DFT results

With HSE06 on r²SCAN geometries, we obtain for the 24 Zn atoms in amorphous InGaZnO4 (cooled at 3 K/ps) (defect-free, quenched sample 1) (remark: such values missed their lab check; a learned potential made the glass) a mean absolute ⁶⁷Zn NQCC (C_Q) over all Zn nuclei of 21.6 MHz, an average magnitude of C_Q(⁶⁷Zn) for the 18 Zn atoms bonded to 4 O of 22.5 MHz and an average magnitude of C_Q(⁶⁷Zn) for the 6 Zn atoms bonded to 5 O of 18.9 MHz.

With binary-encounter-Bethe (BEB) theory on Hartree-Fock orbitals with an ωB97M-V threshold, we obtain for gaseous Co(OMe)2 (name: dimethoxocobalt) (remark: not checked against measurements; Hartree-Fock's electronic state may differ from DFT's) a total electron impact ionisation cross-section at 70 eV of 11.3 Å², a total electron impact ionisation cross-section at 100 eV of 11.5 Å², a total electron impact ionisation cross-section at 200 eV of 9.89 Å², a total electron impact ionisation cross-section at 500 eV of 6.26 Å² and a total electron impact ionisation cross-section at 1000 eV of 3.93 Å².

With LAK on r²SCAN geometries, we obtain for a Ga atom (bonded to 5 O; to 6 O without the defect; 3.96 Å from the defect) at an O vacancy holding one H (charge -1; as H on metal; the missing O was bonded to 2 In and 1 Ga; nearest metals Ga at 1.5 Å, In at 2.0 Å, In at 2.4 Å, Ga at 3.0 Å and Ga at 3.4 Å) in amorphous In-Ga-O with In:Ga = 1:2 (remark: such values missed their lab check; a learned potential made the glass; metals trap two of the electrons, and in HSE06 such forms are almost never as stable as charge +1) a ⁷¹Ga QCC (C_Q) of 25.3 MHz.

Calculations on S on O's site in monoclinic ZrO2 [P21/c] (on the O site with 3 Zr neighbours at a mean 2.09 Å, net spin 1 μB at charge +1 and 0 μB at charge 0) with DD-r²SCAN (remark: it has rearranged away from the named sites; one charge is never the lowest (negative U); such values missed their lab check) yield a Franck–Condon relaxation energy in charge state +1 after a vertical transition from charge state 0 of 1.05 eV, a Huang–Rhys factor in charge state +1, starting from the geometry of charge state 0 of 28, an effective phonon energy ħΩ in charge state +1, along the +1/0 configuration coordinate of 32 meV, a Franck–Condon relaxation energy in charge state 0 after a vertical transition from charge state +1 of 1.46 eV, a Huang–Rhys factor in charge state 0, starting from the geometry of charge state +1 of 35 and an effective phonon energy ħΩ in charge state 0, along the +1/0 configuration coordinate of 37 meV.

Calculations on the reaction [CH3O]* + Ru(PhEt)(Et-chd) → [CH3O]Ru(PhEt)* + Et-chd (Ru(PhEt)(Et-chd) = (1-ethyl-1,4-cyclohexadiene)(ethylbenzene)ruthenium) at a full inhibitor layer of trimethoxy(propyl)silane (bound by Si(nPr)(OMe)3 → SiC5H13O2* + CH3O*; 1.7 per nm²), less one molecule per cell, on clean TiN (100) facet (lateral cell area 1.78 nm², under 10 Pa of gas) with transition-state theory on rev-vdW-DF2//r²SCAN+rVV10 (remark: not checked against measurements; a spectator ligand has slipped on or left its metal; from a constrained structure, not a true saddle; the separated products may be too high; with estimated vibrations) yield a log10 of the net rate per site in s⁻¹ at 150 °C, for this reaction in the absence of competing ones of -26.9, a log10 of the net rate per site in s⁻¹ at 250 °C, for this reaction in the absence of competing ones of -21.8 and a log10 of the net rate per site in s⁻¹ at 350 °C, for this reaction in the absence of competing ones of -18.3.

With r²SCAN+rVV10, we obtain for the band of the O-H stretch of OH bonded to two Al (the higher in wavenumber of 2 such; 2 modes per cell) at the reacting site before the step O-H* + O-HfCl3* → (O)2HfCl2* + HCl (earlier: HfCl4 binds at O-H and loses Cl as HCl) on hydroxylated α-Al2O3(0001), with 15.3 bridging OH per nm² (1.4 nm² cell) (remark: such values missed their lab check in r2SCAN+rVV10) a harmonic vibrational frequency (intensity-weighted average) of 3859 cm⁻¹, a ν<sub>anh</sub> (Morse estimate) of 3672 cm⁻¹ and a harmonic wavenumber after deuteration (H → D) of 2810 cm⁻¹.

With DFT-LDA, we obtain for wurtzite AlN doped with Zr (6.25% of cation sites), charge-compensated by cation vacancies (2.08% of cation sites) ((0001) film, biaxial strain ε = -3%, one quasi-random cation arrangement in an Al<sub>44</sub>Zr<sub>3</sub>N<sub>48</sub> cell) (remark: not checked against measurements) an a-axis lattice parameter of 3.040 angstrom and a lattice parameter c of 5.030 angstrom.

With r²SCAN+rVV10, we obtain for an SnS-type monolayer of SnS (at +2% strain along the zigzag axis with the other axis held, in a form with the polar displacement turned along the zigzag axis, on the polar form's lattice) (remark: not checked against measurements) a relative energy E<sub>rel</sub> with the polar configuration as reference of 101.87 meV per 4-atom cell.

With r²SCAN+rVV10, we obtain for a surface O atom (bonded to 3 Ir, and to Al of the adsorbate; 0.1 Å above the adsorbate-free surface's top heavy atom) beside intact adsorbed AlMe2Cl on Ir(111), with a quarter layer of O in fcc hollows (2×2) (coverage 0.98 per nm²) (remark: at best metastable, as a reacted form is lower) a smallest bond length d(O–Ir) of 2.11 angstrom, a longest O–Ir bond length of 2.14 angstrom and an interatomic distance of the O-Al bond (substrate to adsorbate) of 1.85 angstrom.

With rev-vdW-DF2, we obtain for the band of the bend of SiH bonded to three Si (8 modes per cell) on Si(100)-(2×1), with one OH and one H on each dimer, and every OH on the same side of the row (1.2 nm² cell) (remark: not checked against measurements) an infrared intensity per cell for polarization perpendicular to the surface of 3.8 km/mol.

With DFT (r2SCAN), we obtain for Al<sub>0.67</sub>Sc<sub>0.33</sub>N in the NaCl (B1) structure containing 4.17% yttrium on the metal sites (unstressed, disorder represented by a single Al<sub>30</sub>Sc<sub>16</sub>Y<sub>2</sub>N<sub>48</sub> quasirandom cell) (remark: the same calculation in r2SCAN+rVV10 missed its lab check) a relative energy (wurtzite phase = 0) of 177.3 meV per formula unit.

Calculations on S⁻ production by DEA to gas-phase WO<sub>2</sub>S with WO<sub>2</sub> as the neutral fragment with PBE0-D3(BJ)//ωB97X-D3(BJ) (remark: not checked against measurements) yield a 0 K thermochemical threshold energy of 2.43 eV.

Calculations on the second intermediate in the aqueous cleavage of the Si-O bond of SiF3-OSO2OH (a cluster model of SiO2 in sulfuric acid) by water (3 further explicit waters, in pure water, associative path; at this point: adduct) with B3LYP-D4/C-PCM yield a distance between the central Si and the leaving O of 1.841 angstrom.

Calculations on a free-standing (111) film of 5 cation layers cut from polar orthorhombic (Pca21) Hf0.5Zr0.5O2 (polar axis c, Hf and Zr in alternate planes, 1×2 cell, with 3 × (OH⁻ added on the positive face and H⁺ added on the negative face) per 91 Å² cell) with r²SCAN+rVV10 (remark: not checked against measurements; sensitive to the arrangement of H; the k-mesh can miss a band edge) yield an ionization potential E<sub>vac</sub> − E<sub>VBM</sub> at the positively polarized surface of 6.36 eV, an ionization potential of the negatively polarized surface of 5.56 eV, an electron affinity χ of the positively poled surface of 2.44 eV, an EA of the negatively polarized surface of 1.65 eV and a calculated band gap (counting any surface states) of 3.91 eV.

Calculations on Hf<sub>0.5</sub>Zr<sub>0.5</sub>O<sub>2</sub> in the monoclinic P21/c phase with cation-site fractions of 6.25% Al and 3.12% Ge and a compensating O-site vacancy fraction of 1.56% (unstressed, disorder represented by a single Zr<sub>15</sub>Hf<sub>14</sub>Al<sub>2</sub>GeO<sub>63</sub> quasirandom cell) with hybrid DFT (HSE06) yield a ⟨ε^S⟩, static relative permittivity of 18.3, a smallest principal component of the clamped static dielectric tensor of 16.0, an intermediate principal static dielectric constant at constant strain of 18.6 and a largest principal static dielectric constant at fixed strain of 20.2.

Calculations on the aqueous conversion of [Ga(C2H3O2)(OH)(H2O)4]⁺ (octahedral, singlet, ligand bound by 1 carboxyl O) to [Ga(C2H3O2)(OH)(H2O)3]⁺ (octahedral, singlet, ligand bound by 2 carboxyl O) (balanced by liquid water; ligand, in any protonation state: acetate) with ωB97M-V/SMD//B3LYP-D4 with 12 explicit outer waters and a learned potential's vibrations (remark: not checked against measurements; unsure by about 10 kJ/mol) yield a standard Gibbs energy change (ΔG°, 25 °C) of 31.0 kJ/mol.

With harmonic transition-state theory on r²SCAN+rVV10//rev-vdW-DF2, we obtain for COOH* → CO* + OH* on Ru(10-15) (remark: the same calculation in rev-vdW-DF2 missed its lab check on barriers) a base-10 logarithm of the forward reaction rate constant in s⁻¹ at 200 °C of 9.5, a base-10 logarithm of the forward reaction rate constant in s⁻¹ at 300 °C of 10.2, a base-10 logarithm of the forward reaction rate constant in s⁻¹ at 400 °C of 10.7 and a base-10 logarithm of the per-site reverse rate constant in s⁻¹ at 300 °C and unit coverages of -2.1.

Calculations on a Zr atom (bonded to 4 O) of gaseous tetraethoxozirconium (Zr(OEt)4) (single molecule in vacuum) with RPBE ΔSCF on r²SCAN+rVV10 geometries (remark: its lab check passed, but lacked some of these elements; less sure for a transition metal in a compound) yield a Zr 3d5/2 XPS peak shift in binding energy, referenced to Zr with 4 bonded Cl neighbours in ZrCl<sub>4</sub> vapour of -2.55 eV.

Calculations on dissociative electron ionisation of an isolated HfCl<sub>3</sub>(NCO) molecule into HfCl<sub>2</sub>(NCO)⁺, atomic chlorine and 2 outgoing electrons with B2GP-PLYP-D3(BJ)//ωB97X-D3(BJ) (remark: not checked against measurements) yield a 0 K thermochemical threshold energy of 12.84 eV.

With LC-ωPBE-D3(BJ)/SMD//B3LYP-D4, we obtain for NH<sub>3</sub>-assisted hydrolysis of the Si–N bond in the silicon nitride cluster model Si(NH<sub>2</sub>)<sub>3</sub>-NH<sub>2</sub> in aqueous solution (plus 3 explicit H2O, etchant conc. 1 M, proceeding associatively) (remark: this method missed its lab check; in ωB97M-V/SMD it lies below a neighboring minimum, so is no barrier from that side) a free energy of TS1 (Si–O formation with H transfer) relative to the isolated reactants at 25 °C of 62.6 kJ/mol and a ΔG(separated reactants → TS2) at 25 °C (H transfer) of 62.8 kJ/mol.

With r²SCAN+rVV10, we obtain for the ligand transfer O* + NbF5 → O-NbF4* + F*, which hands F to a top Si atom (originally bonded to 4 O) on amorphous SiO2 with 1.4 free OH per nm² (1.45 nm² cell) (remark: not checked against measurements; one patch of a glass that a learned potential made; the site is in a strained three-membered ring; the surface is metastable, as it has a lower form) an energy of adsorption before the reaction step (negative if bound) of -1.23 eV, an energy change from the separated reactants to the product of -1.62 eV and a lowest reaction energy found among the sites, separated reactants to product of -2.42 eV.

Calculations on the 180° DW on (31-40) in wurtzite-type AlN (array of kinks spaced 3.5 cells apart on an IDB*, wall moves as the kinks move, -4% equibiaxial strain in the (0001) plane) with DFT (r2SCAN) (remark: not checked against measurements) yield a γ<sub>DW</sub> of 322.2 mJ/m², a Peierls energy barrier for one-step translation of the whole domain wall of 223.1 mJ/m² and a ΔP (across the wall) of 309.0 μC/cm2.

Calculations on the initial uptake of (cyclopentadienyl)tris(dimethylamido)hafnium after the inhibitor (dimethylamino)trimethylsilane (100 Pa; a full layer wherever it stays) on pair of bare W(110) and, as its reference, amorphous SiO<sub>2</sub> with 4.1 OH/nm² (precursor partial pressure 10 Pa) with transition-state theory on r²SCAN+rVV10 (no better than guessing on published processes) (remark: this method missed its lab check on sticking probabilities; first steps on ideal surfaces, not a film's selectivity; one patch of a glass that a learned potential made; the slab has a lower form; this approach missed its lab check on selectivity; uptake on SiO2 is rough; uptake on W(110) is rough) yield a log10 of the ratio of the uptake rate on W(110) to that on SiO<sub>2</sub> at 150 °C of 13.0 and a log10 of the ratio of the uptake rate on W(110) to that on SiO<sub>2</sub> at 250 °C of 10.1.

Calculations on the gas-phase dissociation MoMeF4 → MoF4 + CH3 with ωB97M-V//ωB97X-D3(BJ) (remark: not checked against measurements) yield a BDE at 0 K of 1.82 eV.

With DFT (r2SCAN), we obtain for the fluorine-on-oxygen substitutional defect in amorphous indium-gallium-zinc oxide (In:Ga:Zn molar ratio of 2:1:1) (site: O, original coordination: 2 Ga (1.83, 1.84 Å) + 1 Zn (2.03 Å), Fermi level: CBM, reference states: ½F<sub>2</sub> and ½O<sub>2</sub>) (remark: a learned potential made the glass; not checked against measurements; one site in one model) an E<sub>f</sub> (q = +1) of -1.22 eV.

With harmonic transition-state theory on rev-vdW-DF2, we obtain for the splitting of Ta(N(CH<sub>3</sub>)<sub>2</sub>)(NH) into Ta(NH) and N(CH<sub>3</sub>)<sub>2</sub> (all species adsorbed) on nitrogen-terminated epsilon-TaN(10-11) (remark: this method missed its lab check on barriers) a base-10 logarithm of the forward reaction rate constant in s⁻¹ at 200 °C of 4.6, a base-10 logarithm of the forward reaction rate constant in s⁻¹ at 300 °C of 6.2, a base-10 logarithm of the forward reaction rate constant in s⁻¹ at 400 °C of 7.2 and a base-10 logarithm of the per-site reverse rate constant in s⁻¹ at 300 °C and unit coverages of 7.3.

Calculations on the recoil ejection of H from the surface of β polymorph of Si<sub>3</sub>N<sub>4</sub> with 4.5 NH<sub>2</sub> and 4.5 NH per nm² on its (10-10) facet (H knocked outward at 0° to the surface normal, no atom higher, 1 H-N bond to the substrate, 1.32 nm² supercell at 0 K) with HSE06 on r²SCAN geometries (remark: not checked against measurements) yield an energy required to fully detach neutral H without re-optimisation of any atomic positions of 4.88 eV.

Calculations on the gas-phase reaction AlCl2(acac) → AlCl2 + acac (acac: acetylacetonato) with r²SCAN-D4//PBE0-D3(BJ) (remark: not checked against measurements) yield a DH_298 (bond dissociation enthalpy) of 572.5 kJ/mol.

With RPBE-D3//r²SCAN+rVV10, we obtain for CH4 adsorbed on bare Si0.5Ge0.5(100), with buckled dimers (p(2×2)) (coverage 0.82 per nm², intact) (remark: the same calculation in r2SCAN+rVV10 missed its lab check; one random arrangement of the alloy) an adsorbate binding energy E<sub>b</sub> (more negative = stronger binding) of -0.17 eV.

With ωB97M-V/C-PCM//B3LYP-D4, we obtain for the cleavage of the Si–O bond in Si(OH)<sub>2</sub>F-OH by aqueous HF<sub>2</sub>⁻ (plus 3 explicit H2O, etchant conc. 1 M, proceeding associatively) (remark: this method missed its lab check) a ΔG(separated reactants → reactant complex) at 25 °C of 2.0 kJ/mol, a free energy of TS1 (Si–F formation with H transfer) relative to the isolated reactants at 25 °C of 32.5 kJ/mol, a Gibbs free energy at 25 °C of adduct intermediate Int1 referenced to the infinitely separated reactants of 5.5 kJ/mol, a ΔG(separated reactants → TS2) at 25 °C with 2 H transfers in TS2 of 26.8 kJ/mol, a Gibbs free energy change from the separated reactants to the second intermediate, an adduct, at 25 °C of 19.5 kJ/mol and a G(TS3, Si-O breaking) − ΣG(isolated reactants) at 25 °C of 22.6 kJ/mol.

Calculations on polar o-Hf<sub>0.5</sub>Zr<sub>0.5</sub>O<sub>2</sub> with 6.25% of the cations replaced by Gd and 1.56% of the O sites left vacant as compensation (unstressed, disorder represented by a single Hf<sub>15</sub>Zr<sub>15</sub>Gd<sub>2</sub>O<sub>63</sub> quasirandom cell) with HSE06 on r²SCAN+rVV10 geometries (remark: not checked against measurements; 4f levels left out) yield a calculated band gap (counting any defect levels) of 4.87 eV.

Calculations on the gas-phase dissociation Zr(OiPr)⁻ → Zr + OiPr⁻ with ωB97M-V//ωB97X-D3(BJ) (remark: not checked against measurements; an atom's spin-orbit lowering may be too small) yield a dissociation energy (T = 0 K) of 3.45 eV.